1. tetragonal URh2Ge2 (space group P4/nmm, no. 129), (100) facet, 4.1 Å thick: GGA-PBEsol (remark: not the ground state) mean distance to the nearest neighbour 2.527 Å, distance between the film's outermost nuclei 3.092 Å, shortest distance between two atoms 2.491 Å
2. trigonal SnSi4C3Ge2 (space group P3m1, no. 156), nitrogen incorporated on the carbon sublattice (N(C)) (next to 1 Si), 1-in-9 replacement: LDA density of states within about 0.4 eV of the Fermi level 0.205 states/eV per atom
3. tetragonal Mg4LaIr2 (space group P42/mnm, no. 136): PET-MAD-S 1.6 (machine-learned potential) volume 20.3 Å³/atom
4. LaFeF6 (space group Fm-3m), (001) surface, 8.5 Å film: HSE06 largest spin moment on one atom 4.126 μB
5. zinc-blende aluminium phosphide: PET-MAD-S 1.6 (machine-learned potential) shear modulus (Hill average) 47.56 GPa, Young's modulus (Hill average) 119.0 GPa, elastic constant C11 122.0 GPa, elastic constant C12 58.42 GPa, elastic constant C44 62.29 GPa, Poisson's ratio (Hill average) 0.251
6. cubic AgInBi (space group F-43m, no. 216): r²SCAN lattice constant a 6.859 Å
7. triclinic Cu4MnSi2S7 (space group P1, no. 1), neutral sulfur vacancy defect (Vac(S)) (site 4 of 4), supercell size: 28 atoms, reference: pure elements: GGA-PBEsol defect formation energy 2.64 eV
8. Ca2RhGeSn (space group C2/m): mBEEF density of states within about 0.4 eV of the Fermi level 0.428 states/eV per atom
9. monoclinic YSc4In3N8 (space group Pm, no. 6), neutral antisite yttrium on the indium sublattice (Y(In)) (site 2 of 3), supercell size: 32 atoms, reference: pure elements: LDA (remark: doubtful: it includes the strain energy of another functional's geometry) defect formation energy -4.31 eV
10. TaMoSe4, Cl substituting for Se (next to 3 Ta) in a sheet, 1 in 24: LDA (remark: doubtful: it includes the strain energy of another functional's geometry) substitution energy -1.04 eV
11. tetragonal ZrNi5Al4 (space group P4/mmm, no. 123), (110) facet, 8.2 Å thick: HSE06 density of states within about 0.2 eV of the Fermi level 0.466 states/eV per atom
12. tetragonal Pd4Pt4In (space group I4/mmm, no. 139): r²SCAN bulk modulus 210 GPa
13. Ag5Al3 (space group Cm): SG4 density of states within about 0.4 eV of the Fermi level 0.243 states/eV per atom
14. tetragonal Sr3YZn4 (space group P4/mmm, no. 123), (110) facet, 5.3 Å thick: vdW-DF-C09 (remark: doubtful) density of states within about 0.2 eV of the Fermi level 0.688 states/eV per atom
15. tetragonal silver tetraiodomercurate(II) (space group I-42m, no. 121), (101) facet, 5.7 Å thick: r²SCAN electron affinity 3.87 eV
16. tetragonal V4Fe5Ga (space group P4/mmm, no. 123), (110) facet, 4.0 Å thick: r²SCAN (remark: doubtful: it includes the strain energy of another functional's geometry) surface energy 2.07 J/m2